First-principles data

| Formula | System | Theory | Remark | Result |
|---|---|---|---|---|
| bare amorphous HfO2 | recoil ejection of O from the surface, 1.19 nm² slab at 0 K, outermost O with 2 bonds to substrate Hf, launched at 10.46 eV along the outward normal, single run | r2SCAN molecular dynamics | a learned potential made the glass | local magnetic moment in the atomic spheres of the O at 63.8 fs 1.32 Bohr magnetons |
| bare monoclinic ZrO2(-111) | recoil ejection of O from the surface, kick along the outward normal to the O atom, which has 2 O-Zr bonds to the surface and is outermost, 1.33 nm² cell at 0 K, one trajectory after a recoil of 10.6 eV | r2SCAN molecular dynamics | - | local magnetic moment in the atomic spheres of the O at 4.9 fs 0.00 Bohr magnetons; local magnetic moment in the atomic spheres of the O at 10.56 fs 0.00 Bohr magnetons; local magnetic moment in the atomic spheres of the O at 16.35 fs 0.69 Bohr magnetons; local magnetic moment in the atomic spheres of the O at 24.68 fs 0.96 Bohr magnetons; local magnetic moment in the atomic spheres of the O at 34.19 fs 1.05 Bohr magnetons; local magnetic moment in the atomic spheres of the O at 44.9 fs 1.14 Bohr magnetons |